Simulation summary

1. titanium nitride (TiN) (Fm-3m), open step along [11-2] on the N-ended (111) surface, unreconstructed, one layer high, from the vicinal (153) surface with terraces 4.5 Å wide, second lowest-energy edge termination in PBEsol at midway chemical potentials, whose least coordinated atom is N with 2 neighbours, stoichiometric: LDA on rescaled PBEsol geometries (remark: such dipoles came out smaller than the few measured ones) dipole moment per step-edge period μ_step (positive for a work function decrease) 0.764 D